formula	symmetry	method	remark	result
tetragonal CsLiZnTe2	#119	r2SCAN	-	m_e* 0.22 m₀
rhombohedral CsClF2	#166	r2SCAN	-	ΔH_f -1.83 eV/atom
orthorhombic Y2AgHgGa4Al2	#21	vdW-DF3-opt2	-	ΔH_f -0.41 eV/atom
rhombohedral Cd2Pt3Si	#166	LDA	doubtful: it includes the strain energy of another functional's geometry	ΔH_f -0.46 eV/atom